DFT results

We ran r2SCAN-L on hexagonal ordered Sn$_{0.5}$Si$_{0.5}$O$_{2}$ [P6$_{3}$, hexagonal] (remark: doubtful: the cell and its end members may not have kept one structure) and found that its energy of mixing ΔE$_{mix}$ (reference states: SiO$_{2}$ and SnO$_{2}$, both in space group P6322) is 9.703 meV per atom.